With RPBE, we obtain for C15 SrIr2 a density of states within about 0.2 eV of the Fermi energy of 1.119 states/eV per atom.

Calculations on ScLuAl2O6 in #164 with AM05 yield a computed direct band gap of 4.117 eV.

With PET-OMAD-S (machine-learned potential), we obtain for Ti2CSi in #26 an enthalpy of formation of -0.6 eV per atom.

With optB88-vdW, we obtain for wurtzite tin carbide in #186 (under biaxial strain of +0.75% in the (0001) plane) a volume per atom of 17 Å³/atom.

Calculations on Mg2AsBr in #160 with GGA-PBE yield an incompressibility of 21 GPa.

Calculations on trigonal selenium in #154 (shear strain of +4.5% between the [1-100] and [0001] directions) with HSE yield a computed band gap Eg of 1.0 eV. Measurements on unstrained Se (hexagonal, P3121) find a band gap of 1.74 eV (300 K, direct).

Calculations on Ag3In4Sb in #6 with SevenNet-l3i5 (machine-learned potential) yield a volume per atom of 25 Å³/atom.

With r²SCAN, we obtain for VMoN2 in #164 (+1% [0001] uniaxial strain) a mean transverse strain ε_trans of -0.244 %.

Calculations on RbLiSn2Cl6 in #123 (pressure: 3 GPa) with RPBE yield a volume per atom of 33 Å³/atom.

With optB86b-vdW, we obtain for CoFe in #221 (remark: doubtful) a computed band gap Eg of 0.0 eV. As measured, CoFe (phase not stated) has a band gap of 0 eV (metallic, no gap).

With GGA-PBE, we obtain for MnAu2 in #139 (pressure: 5 GPa) a relative change in volume ΔV/V0 of -3.519 %.

With WC, we obtain for Sr2HgB2O6 in #166 a computed band gap Eg of 1.4 eV.